Computed values

| compound | symmetry | system | theory | remark | result |
|---|---|---|---|---|---|
| ordered In$_{0.6}$Al$_{0.4}$P$_{0.6}$As$_{0.4}$ | R3m, rhombohedral | - | hybrid DFT (HSE06) | - | calculated VBM–CBM gap 1.45 eV |
| Sr$_2$GaGe | Amm2, orthorhombic | - | DFT (r2SCAN) | - | average volume per atom 29.9 Å³ per atom |
| GeIn$_2$Te$_4$ | R$\bar{3}$m, rhombohedral | - | DFT-LDA | - | density of states within about 0.2 eV of the Fermi energy 0.263 states/eV per atom; G$_H$ 15.20 GPa; modulus of elasticity (Hill average) 40.10 GPa; elastic stiffness constant C$_{11}$ 77.59 GPa; elastic stiffness constant C$_{12}$ 30.83 GPa; elastic stiffness constant C$_{13}$ 26.26 GPa |
| SiBr$_2$Cl | C2/m, monoclinic | at 1 GPa | GW (G0W0 from HSE06) | - | calculated VBM–CBM gap 7.04 eV |
| Rb$_2$AgAuS$_2$ | P$\bar{6}$m2, hexagonal | - | DFT (PBEsol) | - | G$_H$ 13.26 GPa; modulus of elasticity (Hill average) 35.79 GPa; elastic stiffness constant C$_{11}$ 80.25 GPa; elastic stiffness constant C$_{12}$ 65.11 GPa; elastic stiffness constant C$_{13}$ 15.41 GPa; elastic stiffness constant C$_{33}$ 45.77 GPa |
| Fe2Co4NiPtB4 | Amm2 | - | DFT (PBEsol) | - | average volume per atom 9.0 Å³ per atom |
| LaTi2InC | P4/mmm | - | hybrid DFT (HSE06) | - | calculated VBM–CBM gap 0.00 eV |
| Na$_2$TiTeO$_6$ | R3, rhombohedral | - | DFT (PBEsol) | - | formation energy from the elements -2.00 eV/atom |
| CdZn6S7 | R3m | - | DFT-LDA | doubtful: it includes the strain energy of another functional's geometry | formation energy from the elements -0.84 eV/atom |
| CsBC | P6$_3$/mmc, hexagonal | - | DFT-LDA | - | density of states within about 0.2 eV of the Fermi energy 0.101 states/eV per atom |
| ZrW2MoSi8 | Pmmm | - | DFT (r2SCAN) | - | electrical resistivity at 300 K 17.9 μΩ-cm |
| Na$_2$AgInSe$_2$ | P$\bar{6}$m2, hexagonal | - | DFT-LDA | - | wavenumber of the lowest-lying optical phonon at the Brillouin zone centre (negative if imaginary) -51.75 1/cm |
| K$_2$AgSb | Cmcm, orthorhombic | -2.25% uniaxial strain along [100] | DFT (PBEsol) | - | wavenumber of the lowest-lying optical phonon at the Brillouin zone centre (negative if imaginary) 58.60 1/cm |
| KLa$_2$NbO$_6$ | C2/m, monoclinic | +1.5% biaxial strain in the (010) plane | GW (G0W0 from HSE06) | - | calculated lowest direct band-gap energy E$_{dir}$ 5.824 eV |
| SnGe$_2$C | R3m, rhombohedral | - | DFT-LDA | - | wavenumber of the lowest-lying optical phonon at the Brillouin zone centre (negative if imaginary) 79.36 1/cm |
| LiScSe2 | R-3m | - | mBEEF | - | average volume per atom 20.7 Å³ per atom |